At the RPBE//r2SCAN+rVV10 level, the removal of one surface atom as MoBr4(g) on Br-covered Mo(100) at a coverage of 7.6 Br atoms/nm², starting from the clean surface (lateral cell area of 0.79 nm²) (remark: not checked against measurements; an upper bound; r2SCAN+rVV10's magnetism here may be an artefact) shows an E_rem, lowest value among the sites found, any ligands sourced from the surface of 5.53 eV. According to rev-vdW-DF2, Mg_Ta defect at a depth of 0.9 Å in N-terminated ε-TaN(10-11) has a z(Mg) − z(top atoms of clean surface) of -0.73 Å, an off-centre displacement of the magnesium atom of 0.17 Å, a nearest-neighbor Mg–N distance of 2.11 Å, a nearest-neighbor Mg–Ta distance of 3.01 Å, an atoms-in-molecules (AIM) charge of magnesium of 1.59 e and a maximum host-atom displacement of 0.24 Å. According to HSE06 (relaxed in HSE06), self-trapped holes (a peroxide at charge +2) in amorphous In-Ga oxide (In:Ga = 1:5) (sites at the valence band top, averaged) (remark: a learned potential made the glass; not checked against measurements, and a related check on crystals missed) has a charge-state transition level (0/+2) under the CBM of 2.14 eV, a charge-state transition level (+1/+2) under the CBM of 1.91 eV, a donor ionization energy (0/+1) of 2.36 eV, a charge-state transition level (0/+2) referenced to the VBM of 1.01 eV, a charge-state transition level (+1/+2) referenced to the VBM of 1.23 eV and a charge-state transition level (0/+1) referenced to the VBM of 0.78 eV. At the DD-PBE0 on HSE06 geometries level, a Mg–N defect pair (Mg_Si–N_C) in 4H-silicon carbide (No. 186) (4H polytype, charge +1, spin 1, on the hexagonal site of C and the quasi-cubic site of Si, about Cs symmetry, nucleus: C with 3 Si at 1.85 to 1.87 Å and 1 Mg at 2.13 Å, with the most spin, mean of 2 alike) shows a ¹³C Fermi contact term a of 15.0 MHz, a dipolar ¹³C hyperfine coupling constant T (A∥ = a_iso + 2T) of 19.4 MHz and a Voronoi spin population of the atom of 0.410 electrons. At the B3LYP-D4/C-PCM level, the third transition state in the aqueous oxidation of the Si-B bond of SiH2(OH)-BH3⁻ (a cluster model of boron-doped silicon) by H2SO5 (3 further explicit waters, etchant at 1 mol/L, its parts already together, multistep oxidation; at this point: H transfer) shows a r(Si–B_leaving) of 2.225 Å and a magnitude of the imaginary frequency ν‡ of 541 cm^-1. According to ωB97X-D3(BJ), the product complex for the gas-phase ligand-exchange reaction TaCl5 + In(CH3)3 → Ta(CH3)Cl4 + In(CH3)2Cl (spin-zero state) has a length of the Ta–Cl bond that is cleaved in the reaction of 2.59 Å, a Mayer bond order of the reaction's scissile Ta–Cl bond of 0.54, a length of the In–C bond that is cleaved in the reaction of 5.38 Å, a Mayer bond order of the reaction's scissile In–C bond of 0.00, a Ta-C internuclear distance for the bond formed in going from reactants to products of 2.14 Å and a Mayer bond order of the new Ta–C bond made by the reaction of 1.13. According to rev-vdW-DF2, the reaction CH2N(CH2)CH2CH2N* → CH2CH2N(CH2)CH2* + N* on Al-terminated Ni2Al3(10-11) (remark: not checked against measurements) has a surface reaction energy ΔE, each adsorbate in its own cell of -0.74 eV. According to RPBE//rev-vdW-DF2, the reaction SiOC(CH3)(CHC(CH3)(O))* → acac* + Si* on Co/Si-terminated CoSi2(110) (acac: acetylacetonate) has an activation energy from the adsorbed reactant of 0.80 eV. According to PBEsol ΔSCF on r2SCAN+rVV10 geometries, an F atom (in F3Si; bonded to Si; one of 2 alike) of reacted SiF4 (split into F3Si (on O and Ti) and F (on Ti)) on bare anatase TiO2(101) (coverage 0.86 per nm²) (remark: not checked against measurements; other products may be lower) has a F 1s XPS chemical shift referenced to the F atom bonded to Si in the free SiF4 molecule of -2.10 eV. According to DFT-PBEsol, the band of the Ga-O stretch of OH bonded to Ga (the lower in wavenumber of 2 such; one mode per cell) at the reacting site before the step O-ZrCl3* + H2O → O-ZrCl2(OH)* + HCl (earlier: ZrCl4 binds at O-H and loses Cl as HCl) on InGaZnO4 (amorphous, surface OH: 6.9 nm⁻²) (lateral cell size 1.2 nm²) (remark: not checked against measurements; one small patch, and a learned potential made the glass; other bonds also changed, which the equation doesn't show) has an integrated IR absorption intensity per cell, polarised along the surface normal of 1.5 km/mol. At the LAK on r2SCAN geometries level, an In atom (bonded to 4 O; 3.68 Å from the defect) at an O vacancy holding one H (charge +1; as H on metal; the missing O was bonded to 1 In and 3 Zn; nearest metals Zn at 1.7 Å, In at 1.9 Å, Zn at 2.2 Å, Zn at 2.7 Å and In at 3.3 Å) in amorphous ternary oxide containing indium and zinc in a mole ratio of 1 to 2 (remark: such values missed their lab check, which had only other elements; a learned potential made the glass; the sign means little, as η is near 1) shows a C_Q(¹¹⁵In) of 169 MHz. At the PBEsol on HSE06 geometries level, a Ta–Y defect pair (Ta_Hf–Y_Hf) in monoclinic hafnium dioxide (charge -1, spin 1/2, about C1 symmetry, nucleus: O with 1 Hf at 2.00 Å, 1 Ta at 2.02 Å and 1 Y at 2.28 Å, 2.02 Å from the atom with the most spin) shows a ¹⁷O A_iso of 4.91 MHz, an anisotropic ¹⁷O hyperfine coupling constant b (A∥ = a + 2b) of -2.92 MHz, a ¹⁷O nuclear quadrupole coupling e²Qq/h of -1.65 MHz and a Voronoi spin population of the atom of 0.038 electrons. At the rev-vdW-DF2 on r2SCAN+rVV10 geometries level, single F atom on free-standing 1L h-BN with a 21.8° 5–7 tilt grain boundary and B–B bonds (the two faces of the relaxed defect are inequivalent, one labelled upper) (remark: barely checked against measurements) shows a binding energy at the most stable site (relative to the free atom, positive if bound) of 3.51 eV, an energy relative to ½ F2, at its deepest site of -2.33 eV and a relative stability vs an adatom on the pristine sheet at the deepest site (negative = more stable) of -1.42 eV. According to HISS, C on Si's site with added H near the interface of SiO2 on Si0.75Ge0.25(001) strained to Si (d_int = 3.5 Å (in Si0.75Ge0.25, from interface #1)) (remark: one site in one model; not checked against measurements) has an E_pass (vs. H2 molecules, EF at Si0.75Ge0.25 midgap, exothermic if negative) of 0.16 eV. According to HISS, interstitial C near the interface of nitrided SiO2 on the polar faces of 4H-SiC (5.6 Å into the amorphous SiO2 from interface 1, the Si face, (0001), of 4H-SiC against nitrided SiO2, bonded to 1 O + 1 Si at charge +2, bonded to 1 O + 2 Si at charge -1) (remark: one site in one model; one charge is only metastable; includes a wider rearrangement of the stack; not converged with the cell's size; the same calculation in HSE06 missed its lab check) has a (+2/+1) charge transition level above the VBM of 4H-SiC of -0.12 eV. According to LC-ωPBE-D3(BJ)/SMD//B3LYP-D4, the formation of InCl(NH2)2(NH3) and In(NH2)3(NH3) from HCl and In(NH2)2(NH3)(NHIn(NH2)2(NH3)) in an aqueous medium (1 mol dm⁻³ in pure water, undissociated forms, no explicit solvent) (remark: checked against only a few measurements) has a Gibbs free energy change for the reaction at 25 °C of -117.0 kJ mol⁻¹. At the HISS level, C_O + H near the interface of amorphous Al2O3 on amorphous InGaZn4O7 (z = 0.3 Å into amorphous Al2O3, with z = 0 at interface 1) (remark: one site in one model; a metastable level in HSE06; the passivant doesn't stay bonded at the defect; includes a wider rearrangement of the stack; the same calculation in HSE06 missed its lab check) shows a Fermi level above the amorphous InGaZn4O7 VBM at which charge states +5 and +4 have equal formation energy of 3.02 eV. At the rev-vdW-DF2 level, the band of the O-H stretch of weakly hydrogen-bonded OH bonded to Si (one mode per cell) at the reacting site after the step O-HfCl3* + glycol → O-HfCl2(OCH2CH2OH)* + HCl (earlier: HfCl4 binds at O-H and loses Cl as HCl) on (101)-oriented alpha-cristobalite SiO2 with 4.9 Q3 Si-OH surface sites per nm² (lateral cell size 1.6 nm²) (remark: the product may have lower forms) shows a ⟨d⟩ of the stretching bonds of 0.977 Å. According to optB88-vdW//rev-vdW-DF2, atomic Al adsorbed on Al-terminated NiAl(100) (remark: the same calculation in rev-vdW-DF2 missed its lab check) has a formation energy, Al(s) reference of -0.61 eV. At the rev-vdW-DF2 level, an ordered monolayer of the thiol C7H8S (R-SH → RS* + H*, R = benzyl, H* on a surface anion) on bare (10-10)-oriented AlN surface (coverage 3.24 molecules nm⁻², 1 per surface cell) (remark: not checked against measurements) shows a grafting energy per molecule from the vapour onto the ungrafted surface (favourable when negative) of -3.40 eV and an area-normalised energy of reaction between the uncoated substrate and the vapour (negative when exothermic) of -11.0 eV/nm². At the HSE06 on r2SCAN geometries level, an O atom (bonded to 3 In and 1 Zn; 3.64 Å from the defect) at an O vacancy with one H 2.1 Å away (charge -1; as H on metal; the missing O was bonded to 1 In and 3 Zn; the metals nearest to the vacant site are Zn at 1.6 Å, Zn at 1.9 Å, In at 2.0 Å, Zn at 2.7 Å and Zn at 3.3 Å) in amorphous mixed oxide of indium, gallium and zinc in the atomic proportions 3:1:1 (remark: such values missed their lab check; a learned potential made the glass; it may ionize in a larger cell; metals trap two of the electrons, and in HSE06 such forms are almost never as stable as charge +1) shows a ¹⁷O C_Q of 2.39 MHz. According to r2SCAN with semicore states, an O atom (bonded to 1 In and 2 Zn at 1.92 to 2.04 Å) in amorphous In-Zn oxide (In:Zn = 5:1) (defect-free, quenched sample 7) (remark: such values missed their lab check; a learned potential made the glass) has a ¹⁷O C_Q of -2.83 MHz. According to r2SCAN+rVV10, an F atom (in C4F6; bonded to C; F-C 1.31 Å; one of 3 alike) of reacted hexafluorobutadiene (inserted into a surface Ge-Si bond) on Si0.5Ge0.5(100) with OH and H coadsorbed at the Si and Ge sites, respectively, of every dimer, on alternate sides of the row (θ = 0.82 nm⁻²) (remark: one random arrangement of the alloy; other products may be lower) has a vertical distance above the highest heavy atom of the adsorbate-free surface of 3.5 Å. At the harmonic transition-state theory on rev-vdW-DF2 level, the reaction AlH3(N(CH3)3)* → AlH3* + N(CH3)3* on Al/Ir-terminated IrAl(110) precovered with 3.9 Al per nm² (simulation cell of 1.02 nm² in the surface plane) (remark: this method missed its lab check on clean surfaces' barriers; the barrier may be far too high, as the path may not begin at the reactant's lowest pose; only an estimate, as no saddle converged; may be too fast, as any rise to the separated fragments isn't counted) shows a common logarithm of the reaction probability per molecule striking the surface from the gas at 300 °C of 0.0.